DFT results

At the G0W0@r2SCAN, before the exciton level, R-niobium pentoxide [C2/m] shows a one-shot GW bandgap before subtracting the exciton binding energy of 4.26 eV.
According to G0W0@r2SCAN, before the exciton, zinc-blende CdSe [F-43m] has a one-shot GW bandgap before subtracting the exciton binding energy of 1.73 eV.
At the G0W0@r2SCAN, before the exciton level, MgB2O4 [C2/c] shows a one-shot GW bandgap before subtracting the exciton binding energy of 10.42 eV.
According to G0W0@r2SCAN, before the exciton, orthorhombic KLi2As [Pmmn] has a one-shot GW bandgap before subtracting the exciton binding energy of 1.91 eV.
According to G0W0@r2SCAN, before the exciton, NaTlS3 [Cmc21] has a one-shot GW bandgap before subtracting the exciton binding energy of 1.68 eV.
According to G0W0@r2SCAN, before the exciton, orthorhombic BaCdS2 [Pnma] has a one-shot GW bandgap before subtracting the exciton binding energy of 3.04 eV.
According to G0W0@r2SCAN, before the exciton, triclinic Ag4Hg3Sn2Se9 [P1] has a one-shot GW bandgap before subtracting the exciton binding energy of 1.02 eV.
At the G0W0@r2SCAN, before the exciton level, triclinic BGGS [P1] shows a one-shot GW bandgap before subtracting the exciton binding energy of 4.42 eV.